Calculated properties

| formula | case | theory | remark | result |
|---|---|---|---|---|
| clean Ru(0001) | HfCl4 adsorbed on a full inhibitor layer of 1-hexene (bound by BuCHCH2 → C6H11* + ½ H2; 4.4 per nm²), less one molecule per cell,, cell footprint 1.57 nm² | r2SCAN+rVV10 | not checked against measurements; it binds more strongly between the inhibitors | adsorption energy for molecular (undissociated) adsorption, negative if favourable -0.74 eV |
| hydroxylated (-111) surface of monoclinic HfO2 with terminal and bridging OH coverages of 2.3 and 2.3 nm⁻², respectively | reaction O-[C3H9Si]* + MoO2Cl2 → O-MoO2Cl* + [C3H9Si]Cl at a full inhibitor layer of (dimethylamino)trimethylsilane (bound by SiMe3(NMe2) + H* → SiC3H9* + C2H7N; 3.1 per nm²), in-plane cell area 1.31 nm², pressure of the gas 10 Pa | transition-state theory on HSE06-D3(BJ)//r2SCAN+rVV10 | not checked against measurements; an unconfirmed saddle; with estimated vibrations | Arrhenius activation energy Ea with the adsorbed state as initial state, T = 400 °C 0.84 eV; base-10 logarithm of the unimolecular rate constant from the adsorbed state in s⁻¹ at 400 °C 4.5; log10 of the reverse rate constant in s⁻¹ at 400 °C 0.8; log10 of the reaction probability at 400 °C -9.1 |
| bare W(110) | reaction Hf(MeCp)2Me2 → C14H19Hf* + H* (by C-H scission; Hf(MeCp)2Me2 = dimethylbis(methylcyclopentadienyl)hafnium) at a full inhibitor layer of (dimethylamino)trimethylsilane (bound by SiMe3(NMe2) → SiC5H14N* + ½ H2; 2.0 per nm²), less one molecule per cell,, 1.48 nm² cell | r2SCAN+rVV10 | not checked against measurements; other bonds change too | saddle-point energy relative to the isolated reactants -2.45 eV; ETS(inhibited) − ETS(uninhibited), each at its best site 0.15 eV; E(adsorbed products) − E(separated reactants) -3.21 eV |
| amorphous SiO2 surface bearing 4.1 OH groups per nm² | H2 adsorbed on a full inhibitor layer of CF3COOH (bound by CF3COOH + OH* → C2O2F3* + H2O; 3.4 per nm²), in-plane cell area 1.45 nm², pressure of the gas 10 Pa | transition-state theory on ωB97M-V//r2SCAN+rVV10 | r2SCAN+rVV10 missed its lab check on layers' densities and losses; one patch of a glass that a learned potential made; the slab has a lower form | lg θeq for molecular adsorption at 250 °C, with no reactions considered -7.2 |
| amorphous Al2O3 with 7.2 × 10¹⁴ F atoms/cm² | reaction HfCl4 → HfCl3* + Cl* at a full inhibitor layer of (dimethylamino)trimethylsilane (bound by SiMe3(NMe2) → SiMe3(NMe2)*; 0.9 per nm²), in-plane cell area 1.11 nm², pressure of the gas 10 Pa | transition-state theory on r2SCAN+rVV10 | not checked against measurements; from a constrained structure, not a true saddle; one patch of a glass that a learned potential made; the slab has a lower form; with estimated vibrations | log10 of the pre-exponential factor for the reaction from the adsorbed state in s⁻¹ at 250 °C 13.1; base-10 logarithm of the unimolecular rate constant from the adsorbed state in s⁻¹ at 250 °C 6.4 |
| amorphous Si3N4 with 4.3 NH2 and 4.3 NH per nm², carrying the product of N-H* + Ru(dmpd)2 → N-Ru(dmpd)* + Hdmpd | reaction Ru(dmpd)* + H2 → RuH(dmpd)* + H* (with that H on an atom that held the fragment), cell footprint 1.16 nm² | ωB97M-V//r2SCAN+rVV10 | not checked against measurements; its edge-sharing tetrahedra may be unusually reactive; one patch of a glass that a learned potential made; the precursor's own reaction is doubtful; the slab has a lower form | Ea from the adsorbed state 0.54 eV; saddle-point energy relative to the isolated reactants 0.32 eV; E(adsorbed products) − E(separated reactants) -0.53 eV |
| bare Cu(110) | reaction Ru(tmm)(CO)3 → Ru(CO)3* + tmm* (Ru(tmm)(CO)3 = tricarbonyl(trimethylenemethane)ruthenium) at a full inhibitor layer of aniline (bound by aniline → C6H6N* + ½ H2; 3.7 per nm²), 1.08 nm² cell, gas at 10 Pa | transition-state theory on r2SCAN+rVV10 | not checked against measurements; a surface atom is drawn up, over an unknown barrier; from a constrained structure, not a true saddle; with estimated vibrations | log10 of the pre-exponential factor for the reaction from the adsorbed state in s⁻¹ at 250 °C 12.5; base-10 logarithm of the unimolecular rate constant from the adsorbed state in s⁻¹ at 250 °C -30.4 |
| clean Mo(110) | reaction C3H9Si* + H2 → C3H10Si + H* at a full inhibitor layer of (diethylamino)trimethylsilane (bound by SiMe3(NEt2) → C4H10N* + SiC3H9*; 1.3 per nm²), in-plane cell area 1.54 nm², pressure of the gas 10 Pa | transition-state theory on r2SCAN+rVV10 | this method missed its lab check on layers' densities and losses; a barrierless path may exist; a lower path may exist; the adsorbed product is no minimum; the saddle may be that of another motion | lg(r_net / s⁻¹) per site, competing pathways excluded, T = 150 °C -6.6; lg(r_net / s⁻¹) per site, competing pathways excluded, T = 250 °C -2.5; lg(r_net / s⁻¹) per site, competing pathways excluded, T = 350 °C -1.6; lg(r_net / s⁻¹) per site, competing pathways excluded, T = 450 °C -0.9 |
| bare TiN(100) | bis(ethylcyclopentadienyl)ruthenium adsorbed on a full inhibitor layer of benzaldehyde (bound by benzaldehyde → benzaldehyde*; 2.2 per nm²), 1.78 nm² cell | r2SCAN+rVV10 | - | d_min(H_molecule–O_inhibitor) 2.48 Å; height of the precursor Ru atom above the topmost heavy atom of the undisturbed layer 2.6 Å; adsorbate net charge from Bader analysis 0.00 e |
| Si(100)-(2×1), with one Cl on each dimer atom | reaction Cl* + Si3H8 → H* + SiH(SiH3)2Cl, 1.18 nm² cell, gas at 10 Pa | transition-state theory on HSE06-D3(BJ)//r2SCAN+rVV10 | r2SCAN+rVV10 missed its lab check on sticking probabilities; with estimated vibrations | lg(r_net / s⁻¹) per site, competing pathways excluded, T = 150 °C -15.5; lg(r_net / s⁻¹) per site, competing pathways excluded, T = 250 °C -12.7; lg(r_net / s⁻¹) per site, competing pathways excluded, T = 350 °C -10.7; lg(r_net / s⁻¹) per site, competing pathways excluded, T = 450 °C -9.3 |
| hydroxylated monoclinic ZrO2(-111), with 4.5 bridging OH per nm², carrying the product of O-H* + MoO2(acac)2 → O-MoO2(acac)* + Hacac | reaction MoO2(acac)* + H2 → MoHO(OH)(acac)*, in-plane cell area 1.33 nm², pressure of the gas 10 Pa | transition-state theory on optB88-vdW//r2SCAN+rVV10 | not checked against measurements; with estimated vibrations | base-10 logarithm of the unimolecular rate constant from the adsorbed state in s⁻¹ at 250 °C -2.9 |
| bare Rh(111) | bis(ethylcyclopentadienyl)ruthenium adsorbed on a full inhibitor layer of (dimethylamino)trimethylsilane (bound by SiMe3(NMe2) → SiC5H14N* + ½ H2; 2.0 per nm²), 0.99 nm² cell, gas at 10 Pa | transition-state theory on r2SCAN+rVV10 | not checked against measurements; crowded by its periodic images; r2SCAN+rVV10's magnetism here may be an artefact; with estimated vibrations | lg θeq for molecular adsorption at 250 °C, with no reactions considered -4.6 |